{"formula": "p(2×2) asymmetric-dimer reconstruction of clean Ge(100)", "case": "surface Ge atom (bonded to 3 Ge, and to Cl of the adsorbate; 0.5 Å below the adsorbate-free surface's top heavy atom) beside reacted SiHCl3 (split into Cl2HSi (on Ge) and Cl (on Ge)), surface coverage 0.78 nm⁻²", "xc": "r2SCAN on r2SCAN+rVV10 geometries", "remark": "other products may be lower", "Ge Bader charge (ground state) [e]": 0.44, "q_Bader(Ge) with the core hole (hole charge included) [e]": 0.18}